Simulation summary

We ran HSE06 ΔSCF on r²SCAN+rVV10 geometries on a surface Ge atom (bonded to 3 Ge, and to Ta of the adsorbate; 0.3 Å above the adsorbate-free surface's top heavy atom) beside the adsorbed product of the step Ge-H* + Ta(NMe2)5 → Ge-Ta(NMe2)4* + HNMe2 on H/Ge(100)-(2×1) (1 ML, one H per dimer atom) (coverage 0.78 per nm²) (remark: its lab check passed, but had no case like this; a 3p hole stands in for the 3d one; the product may have lower forms) and found that its E_B(Ge 3d5/2) (adsorbate-free surface E_vac = 0, calibrated to one experimental line) is 33.32 eV and its germanium 3d5/2 core-electron binding energy shift (ΔCEBE) from the same level in the substrate is -0.38 eV.
When a surface Ge atom (bonded to Si and 2 Ge, and to Mo of the adsorbate; 0.5 Å below the adsorbate-free surface's top heavy atom) beside reacted Mo(CO)6 (split into C5MoO5 (on Ge and Si) and CO (on Si)) on bare Si0.5Ge0.5(100), with buckled dimers (p(2×2)) (coverage 0.82 per nm²) is calculated with HSE06 ΔSCF on r²SCAN+rVV10 geometries (remark: its lab check passed, but had no case like this; one random arrangement of the alloy; a 3p hole stands in for the 3d one; other products may be lower), the E_B(Ge 3d5/2) (adsorbate-free surface E_vac = 0, calibrated to one experimental line) is 34.01 eV and the germanium 3d5/2 core-electron binding energy shift (ΔCEBE) from the same level in the substrate is 0.07 eV.